{"formula": "rock-salt HfN", "case": "+0.5% biaxial strain in the (001) plane", "xc": "LDA", "computed band gap [eV]": 0.00, "observed": "unstrained HfN (Fm-3m): band gap = 0 eV (a metal, no gap)"}
{"formula": "Mg2Zn3STe4", "sg": "Cm", "xc": "PET-MAD-S 1.6 (machine-learned potential)", "remark": "without LO-TO splitting", "top zone-centre optical mode [cm^-1]": 307}